BaCo₄P₁₂ [Im-3]; DFT (PBE); largest spin moment on one atom: 0.000 μB